Fe3CoN4 [P-43m] by PET-OMat-S (machine-learned potential) → shear modulus (Hill average) 55.85 GPa, Young's modulus (Hill average) 156.3 GPa, highest zone-centre vibration of the computed cell 616.2 cm⁻¹, energy of mixing from CoN and FeN in the F-43m structure -15.92 meV/atom, Poisson's ratio (Hill average) 0.399, longitudinal speed of sound in a polycrystal 7.326 km/s